First-principles data

## FeZnAgF6 (P-31c, trigonal)
HSE06 results
ε∞: 2.44
refractive index: 1.56
optical birefringence: 0.045
reflectance in the transparent region below the gap: 0.048
electronic dipole polarizability: 9.58 Å³ per formula unit